Calculated properties

an O vacancy in amorphous InGaZnO4 (cooled at 3 K/ps), mean over O sites bonded to 1 In + 3 Zn
functional: DFT-r2SCAN
remark: a learned potential made the glass; not checked against measurements
energy relative to the average O site (charge +2): -0.08 eV

restructured bare (001) surface of monoclinic HfO2 following uptake of 2.8 HCl per nm², 1.05 nm² slab cell
functional: r2SCAN+rVV10
remark: from a provisional projection
mean ICOHP of the intact back bonds to Hf before the modification (surface O bonded to 1 H of the added atoms): -6.96 eV
mean ICOHP of the intact back bonds to Hf after the modification (surface O bonded to 1 H of the added atoms): -4.58 eV

2L PtSe2 (antiparallel, AbC CbA), ε_biaxial = +2%, registry given bottom first, anions in caps
functional: optB86b-vdW
remark: not checked against measurements; sensitive to the choice of valence shells
energy relative to AbC AcB stacking: 148.09 meV per unit cell
interlayer spacing between the facing atomic planes: 3.724 Å

the aqueous equilibrium C4H6NO4⁻ ⇌ C4H5NO4²⁻ + H⁺, ligand, in any protonation state: L-aspartate
functional: ωB97M-V/C-PCM//B3LYP-D4 with no outer waters and a literature proton hydration energy
remark: the same calculation in ωB97M-V/SMD missed its lab check
pKa at 25 °C: 14.1

α-cristobalite SiO2(101) at a hydroxyl coverage of 4.9 nm⁻² (one OH per silanol Si), reaction O-SiH3* + NH2 → O-SiH2* + NH3 (hydrogen abstraction by a radical; following O-H* + SiH3(NiPr2) → O-SiH3* + HNiPr2; the grafted Si is bonded to one O of the surface), A_cell = 1.63 nm²
functional: transition-state theory on HSE06-D3(BJ)//r2SCAN+rVV10 with a ωB97M-V cluster correction
remark: not checked against measurements; depends by tenths of an eV on whether the radical is hydrogen-bonded; depends on whether the radical takes a hydrogen bond
log10 of the rate constant of crossing the barrier in s⁻¹ (from the adsorbed state, 300 °C): 8.1
log10 of the rate constant of crossing the barrier in s⁻¹ (from the adsorbed state, 400 °C): 8.6

initially bare C-type (bixbyite) Y2O3(111) after HF adsorption to a surface coverage of 1.5 per square nanometer, 1.94 nm² slab cell
functional: r2SCAN+rVV10
remark: from a provisional projection
mean H-O ICOHP (added H bonded to 1 O): -9.36 eV
mean H-O bond order ICOBI (added H bonded to 1 O): 0.82

gas-phase dissociative electron attachment e⁻ + IrMeCl3 → IrCl3⁻ + CH3
functional: PBE0-D3(BJ)//ωB97X-D3(BJ)
remark: not checked against measurements; a ground state's spin is unsure
thermochemical threshold energy at 0 K: -1.01 eV

tungsten on the boron site in freestanding monolayer h-BN
functional: r2SCAN+rVV10
remark: such values missed their lab check
transition level above valence band (+2/+1): -1.51 eV
transition level relative to the vacuum level (+2/+1): -7.55 eV
transition level above valence band (+1/0): 0.95 eV
transition level relative to the vacuum level (+1/0): -5.09 eV
transition level above valence band (0/-1): 4.57 eV
transition level relative to the vacuum level (0/-1): -1.47 eV